intermetallic Au6AgIn3 (#11), neutral silver-on-indium antisite (AgIn) (next to 7 Au and 1 In), 40-atom supercell, referenced to the pure elements / HSE06 (remark: doubtful: it includes the strain energy of another functional's geometry) / defect formation enthalpy ΔHf: 0.65 eV